DFT results

| compound | system | theory | remark | lg(k_fwd/s⁻¹) at 200 °C | lg(k_fwd/s⁻¹) at 300 °C | lg(k_fwd/s⁻¹) at 400 °C | log10 of the backward rate constant in site⁻¹ s⁻¹ at 300 °C and unit coverages |
|---|---|---|---|---|---|---|---|
| CHCNCH* → CHNC* + CH* on Ir(111) | - | harmonic transition-state theory on r²SCAN+rVV10//rev-vdW-DF2 | the same calculation in rev-vdW-DF2 missed its lab check on barriers | 0.8 | 2.9 | 4.5 | 1.8 |
| dissociation of adsorbed CH₂CHC(O)CHCHCHC into adsorbed CH₂CHC(O)CHCCHC and H on Rh(111) | - | harmonic transition-state theory on r²SCAN+rVV10//rev-vdW-DF2 | the same calculation in rev-vdW-DF2 missed its lab check on barriers; the slab's lower magnetic state isn't used | 8.5 | 9.4 | 10.0 | 7.9 |
| SiFI₂* dissociation to SiI₂* and F* on C54-phase TiSi₂(131) with mixed Si/Ti termination (indexed with a < b < c) | - | harmonic transition-state theory on rev-vdW-DF2 | this method missed its lab check on barriers; the barrier may be far too high, as the path may not begin at the reactant's lowest pose; further bonds break past the saddle | 7.3 | 8.3 | 8.9 | 7.8 |
| decomposition of surface-bound C₂H₄ to surface-bound CH₂CH and H on Mo(110) with 8.0 coadsorbed O atoms per nm² | supercell area of 1.12 nm² | harmonic transition-state theory on RPBE//rev-vdW-DF2 | the layer rearranges into a higher form than its reference, and a lower one may exist | 6.3 | 7.5 | 8.3 | 8.0 |